Crystal; Symmetry; System; Functional; Remark; Result
orthorhombic Ag1 Ta2; Fmmm; -; r²SCAN; -; average volume per atom 17.7 Å³ per atom
C6H11NO2; P-1; +1% uniaxial strain along [010]; r²SCAN+D3(BJ)-ATM; doubtful: a label or description may not fit the structure that was computed; "reciprocal of the direction-averaged inverse hole effective mass 4.326 m₀; σ_uniaxial (tensile > 0) 0.206 GPa"
InGa3As3Bi; R3m; -; r²SCAN; -; average volume per atom 26.3 Å³ per atom
MgIn2ZnSn2; Ibam; -; SOGGA11; -; DOS within ~0.4 eV of EF 0.369 states/eV per atom